Computed values

- Al on the Zr sublattice paired with a missing O atom at the 180° ferroelectric domain wall on (010) in polar orthorhombic (Pca2₁) ZrO2, no sign change of the tetragonal order parameter at the wall, polar sheets in register, charge +1 defect at (x, y, z) = (0, 0, 0) and (0.25, -0.25, -0.25) of the nonpolar parent cell, 3-fold O site, one such defect every 54 Å² of wall: r²SCAN+rVV10 (remark: not checked against measurements; uncorrected for its images' field, which can attract the wall) size of its energy difference between the two domains 0.166 eV
- substitutional Sr on the Hf site at the 90° head-to-tail (011) domain wall of orthorhombic Pca2_1 HfO2, twin domains related by (a,c,b), b and c interchanged, defect charge -2, site (0, 0, 0) of the nonpolar parent cell, 74 Å² of wall per defect: r²SCAN+rVV10 (remark: not checked against measurements; the periodic cell distorts the wall's potential step; uncorrected for its images' field, which can attract the wall) size of its energy difference between the two domains 0.000 eV